We ran HSE06 on r2SCAN geometries on an In atom (bonded to 4 O and 1 H; to 5 O without the defect; 1.92 Å from the defect) at an O vacancy holding two H (charge 0; as two H on metals; the missing O was bonded to 4 In; nearest metals In at 2.1 Å, In at 2.4 Å, In at 2.7 Å, In at 2.8 Å and In at 3.5 Å) in amorphous-phase In2O3 (remark: such values missed their lab check, which had only other elements; a learned potential made the glass; includes a lasting rearrangement of the glass) and found that its quadrupole coupling C_Q of ¹¹⁵In is 278 MHz.
When an In atom (bonded to 5 O at 2.07 to 2.22 Å) in amorphous 1:3:6 indium-gallium-zinc oxide (defect-free, melt-quenched sample 3) is calculated with r2SCAN meta-GGA (remark: such values missed their lab check, which had only other elements; a learned potential made the glass), the quadrupole coupling C_Q of ¹¹⁵In is 261 MHz and the field-gradient asymmetry η is 0.67.
When an In atom (bonded to 5 O at 2.04 to 2.30 Å) in low-density amorphous InGaZnO4 (5.53 g/cm³) (defect-free, melt-quenched sample 7) is calculated with HSE06 on r2SCAN geometries (remark: such values missed their lab check, which had only other elements; a learned potential made the glass), the quadrupole coupling C_Q of ¹¹⁵In is -357 MHz.
We ran HSE06 on r2SCAN geometries on an In atom (bonded to 5 O and 1 H; to 5 O without the defect; 2.14 Å from the defect) at an O vacancy holding one H (charge -1; as H on metal; the missing O was bonded to 1 In and 2 Zn; nearest metals Zn at 1.6 Å, Zn at 1.9 Å, In at 2.0 Å, Zn at 3.0 Å and Zn at 3.1 Å) in amorphous In-Ga-Zn oxide (In:Ga:Zn = 1:1:2) (remark: such values missed their lab check, which had only other elements; a learned potential made the glass; it may ionize in a larger cell; metals trap two of the electrons, and in HSE06 such forms are almost never as stable as charge +1; the sign means little, as η is near 1) and found that its quadrupole coupling C_Q of ¹¹⁵In is 265 MHz.
When an In atom (bonded to 5 O; to 6 O without the defect; 2.38 Å from the defect) at an O vacancy (charge +2; the missing O was bonded to 4 In; nearest metals In at 2.4 Å, In at 2.6 Å, In at 2.6 Å, In at 2.7 Å and Ga at 3.8 Å) in amorphous 3:2:1 indium-gallium-zinc oxide is calculated with HSE06 on r2SCAN geometries (remark: such values missed their lab check, which had only other elements; a learned potential made the glass), the quadrupole coupling C_Q of ¹¹⁵In is 265 MHz.
When an In atom (bonded to 6 O; to 5 O without the defect; 2.49 Å from the defect) at interstitial H (charge -1; as a hydroxyl; nearest metals In at 2.5 Å, In at 2.6 Å, Zn at 2.6 Å, Zn at 2.7 Å and In at 2.9 Å) in amorphous 5:1:6 indium-gallium-zinc oxide is calculated with LAK on r2SCAN geometries (remark: such values missed their lab check, which had only other elements; a learned potential made the glass; it may ionize in a larger cell; metals trap two of the electrons, and in HSE06 such forms are almost never as stable as charge +1; includes a lasting rearrangement of the glass), the quadrupole coupling C_Q of ¹¹⁵In is 152 MHz.
When an In atom (bonded to 6 O at 2.08 to 2.51 Å) in amorphous oxide of In and Ga in the atomic ratio 2:1 (defect-free, melt-quenched sample 1) is calculated with HSE06 on r2SCAN geometries (remark: such values missed their lab check, which had only other elements; a learned potential made the glass; the sign means little, as η is near 1), the quadrupole coupling C_Q of ¹¹⁵In is -213 MHz.
When an In atom (bonded to 7 O at 2.14 to 2.43 Å) in amorphous 3:1:2 indium-gallium-zinc oxide (defect-free, melt-quenched sample 6) is calculated with LAK on r2SCAN geometries (remark: such values missed their lab check, which had only other elements; a learned potential made the glass), the quadrupole coupling C_Q of ¹¹⁵In is -121 MHz.
We ran LAK on r2SCAN geometries on an In atom (bonded to 4 O and 1 H; to 5 O without the defect; 1.99 Å from the defect) at an O vacancy holding one H (charge +1; as H on metal; the missing O was bonded to 3 In and 1 Zn; nearest metals In at 2.1 Å, In at 2.2 Å, Zn at 2.4 Å, In at 2.8 Å and In at 3.4 Å) in amorphous 10:1:1 indium-gallium-zinc oxide (remark: such values missed their lab check, which had only other elements; a learned potential made the glass) and found that its quadrupole coupling C_Q of ¹¹⁵In is 158 MHz.
We ran LAK on r2SCAN geometries on an In atom (bonded to 6 O at 2.13 to 2.25 Å) in amorphous oxide of In and Ga in the atomic ratio 1:1 (defect-free, melt-quenched sample 3) (remark: such values missed their lab check, which had only other elements; a learned potential made the glass) and found that its quadrupole coupling C_Q of ¹¹⁵In is -96 MHz.
We ran r2SCAN meta-GGA on an In atom (bonded to 6 O at 2.06 to 2.42 Å) in amorphous 2:1:1 indium-gallium-zinc oxide (defect-free, melt-quenched sample 4) (remark: such values missed their lab check, which had only other elements; a learned potential made the glass) and found that its quadrupole coupling C_Q of ¹¹⁵In is -277 MHz and its field-gradient asymmetry η is 0.66.
When an In atom (bonded to 6 O at 2.09 to 2.40 Å) in amorphous 4:1:1 indium-gallium-zinc oxide (defect-free, melt-quenched sample 3) is calculated with LAK on r2SCAN geometries (remark: such values missed their lab check, which had only other elements; a learned potential made the glass), the quadrupole coupling C_Q of ¹¹⁵In is -119 MHz.